First-principles data

Compound  Symmetry  System  experiment  Functional  Result
Ag5Cu3  P2/m  +1.6% biaxial strain in the (001) plane, other dimensions held  -  r2SCAN+SOC  DOS near EF (about ±0.2 eV) 0.306 states/eV per atom
Ti4MoRh3  No. 123  -  -  r2SCAN  DOS near EF (about ±0.2 eV) 0.826 states/eV per atom
Y2SnTe4  No. 8  P = 1.5 GPa  -  HSE06  cell parameter a 15.60 angstrom; b-axis length 4.341 angstrom; c-axis length 7.825 angstrom; mass per unit volume 5.701 g cm⁻³; mean nearest-neighbour distance 3.006 angstrom; minimum first-shell distance around Y 2.992 angstrom
K2CAs2  No. 12  -  -  HSE06  calculated electronic band gap 1.98 eV
La3Ru2Si3  No. 12  lattice parameters set to La3Ru2Ge3 values  -  r2SCAN  DOS near EF (about ±0.2 eV) 0.373 states/eV per atom
ZrTeFI  No. 160  R3m-ordered, unlike-pair fraction 55%  -  rVV10  energy relative to the R3m ordering with 40% unlike pairs 9.959 meV/atom
double perovskite Sr2AlTaO6  No. 225  biaxially strained by +1.5% in the (110) plane, cell otherwise fixed  -  vdW-DF3-opt2  calculated Eg (direct) 3.537 eV
ordered In0.5Al0.5Te  No. 166  -  -  HSE06  DOS near EF (about ±0.2 eV) 0.132 states/eV per atom
HgSnSeTe  P3m1  -  -  rVV10  E_form -0.11 eV/atom
Ba2SrUO6  No. 148  -  Ba2SrUO6 (perovskite type): formation enthalpy = -3257.3 kJ/mol (298.15 K, solution calorimetry)  PBEsol  E_form -3.14 eV/atom
Ag4In2Sn  No. 166  -  -  rMS-RPBEl  DOS near EF (about ±0.2 eV) 0.339 states/eV per atom
Rh2Pd3  R-3m  at 2 GPa  -  SG4  average volume per atom 14.0 A^3/atom
TaPt2  No. 227  -  -  EAM (force field)  longitudinal sound velocity vl (polycrystalline) 3.617 km/s; polycrystalline transverse sound velocity 1.517 km/s; Debye temperature ΘD from the average sound velocity 199.4 K
TiNbAlC  No. 164  P-3m1-ordered, unlike-pair fraction 0%  -  r2SCAN  cell parameter a 3.079 angstrom; c-axis length 13.86 angstrom; mass per unit volume 5.249 g cm⁻³; mean nearest-neighbour distance 2.329 angstrom
CaMgCo2Si2  P-3m1  at 3 GPa  -  r2SCAN  ΔV/V -3.137 %
SrCaFeGeO6  F-43m  -  -  PBEsol+U+SOC  DOS near EF (about ±0.2 eV) 0.479 states/eV per atom; maximum local spin moment 4.145 μB; largest magnitude of the atomic orbital moment μL 0.013 μB